Simulation summary

r²SCAN gives an In atom (bonded to 6 O at 2.03 to 2.47 Å) in amorphous In-Ga-Zn oxide (In:Ga:Zn = 5:1:6) (defect-free, quenched sample 4) (remark: such values missed their lab check, which had only other elements; a learned potential made the glass) a nuclear quadrupole interaction constant C_Q(¹¹⁵In) of -328 MHz and a quadrupolar asymmetry parameter ηQ of 0.04.

LAK on r2SCAN geometries gives an In atom (bonded to 5 O at 2.10 to 2.27 Å) in melt-quenched amorphous InGaZnO₄ (quench rate 3 K/ps) (defect-free, quenched sample 5) (remark: such values missed their lab check, which had only other elements; a learned potential made the glass; the sign means little, as η is near 1) a nuclear quadrupole interaction constant C_Q(¹¹⁵In) of 127 MHz.